1. Si₂Cl₆ on the CH₃O-modified TaSi₂(101̄2) slab (silicon termination, initial CH₃O surface density 6.5 per nm²), 1.53 nm² cell: RPBE//rev-vdW-DF2 (remark: the same calculation in rev-vdW-DF2 missed its lab check on clean surfaces) adsorption energy E_ads (negative = bound) 0.26 eV, change in adsorption energy relative to the clean surface (positive = weaker binding) -0.16 eV
2. gaseous In(OAc), name: (acetato)indium: binary-encounter-Bethe (BEB) theory on G0W0 levels//ωB97X-D3(BJ) (remark: not checked against measurements) electron energy at which the ionization cross section peaks 84 eV
3. ZrSiO4 [I41/amd], vacancy of O, net spin 0 μB at charge 0 and 1 μB at charge -1: r2SCAN (remark: this method missed its lab check) (−/0) level relative to the valence band maximum 5.04 eV, (−/0) level's depth below the conduction band minimum 0.20 eV
4. Si₃N₄ (amorphous, surface NH₂: 4.3 nm⁻², surface NH: 4.3 nm⁻²), etch step (*N)2(*NH)Si(NH2) + HF(g) + NH3(g) → (*N)2SiF(NH2)···*NH2 + NH3(g) (HF adding across the Si-N back bond (to *NH), with NH3 as the proton's relay), at the Si that starts bonded to N at 1.71, N at 1.71, N at 1.81 and N at 1.85 Å, 1.16 nm² cell: rev-vdW-DF2//r2SCAN+rVV10 (remark: not checked against measurements; its edge-sharing tetrahedra may be unusually reactive; one patch of a glass that a learned potential made; one site of one small amorphous model; other bonds change too; the surface is metastable, as it has a lower form) ΔE (separated reactants → separated products) -2.69 eV, reaction energy before product desorption (relative to isolated reactants) -3.33 eV, desorption energy of the gas-phase product 0.64 eV
5. In at the Σ11 (332)[11̄0] symmetric tilt grain boundary of fcc Cu, substituting for Cu 3.3 Å from the boundary plane, one solute atom per 1.20 nm²: r2SCAN (remark: this method missed its lab check) segregation energy relative to a substitutional site in bulk Cu (negative = favorable segregation) -0.12 eV
6. SnO₂(110) (rutile), hydroxylated, with 4.7 terminal OH/nm² and 4.7 bridging OH/nm², surface Sn atom (bonded to 5 O, and to O of the adsorbate; 2.0 Å below the adsorbate-free surface's top heavy atom) beside the adsorbed product of the step OH* + CF3COOH → O2CCF3* + H2O, coverage 0.78 per nm²: HSE06 ΔSCF on r2SCAN+rVV10 geometries (remark: its lab check passed, but had no case like this; its calibration, in a metal, may not carry over; the product may have lower forms) Sn 3d5/2 core ionization energy (relative to the vacuum level of the surface with no adsorbate, calibrated using one experimental peak) 492.59 eV
7. prereaction complex for gas-phase formation of MoO(CH₃CH₂O)Cl₃ and HCl from MoOCl₄ and CH₃CH₂OH by protonolysis, singlet: PW6B95-D3(BJ)//ωB97X-D3(BJ) (remark: not checked against measurements) relative enthalpy ΔH at 298 K (isolated reactants taken as zero) -65.9 kJ mol⁻¹
8. monolayer boron phosphide on a polar monolayer of α-In2Se3-type Ga2Se3, 2×2 on √3×√3 cells, rotated by 30°, the polar layer strained to fit, the polar layer's dipole towards boron phosphide, which lies on its fourfold side: optB86b-vdW (remark: not checked against measurements) vacuum-aligned VBM (upper-side vacuum) -4.683 eV, conduction-band minimum (CBM) measured from the upper-surface vacuum level -4.390 eV